First-principles data

Crystal; Space group; System; Theory; Remark; Result
Ag3AuTe2 (silver gold telluride); R32; -; DFT (PBEsol); doubtful; "average high-frequency dielectric constant 13.57; directionally averaged long-wavelength refractive index 3.684"
alpha-Sn; Fd-3m; +6.75% shear strain between [110] and [001]; r2SCAN meta-GGA; -; "mean nearest-neighbour distance 2.815 Å; d_min(Sn–first shell) 2.815 Å; longest Sn bond length in the first coordination shell 2.879 Å"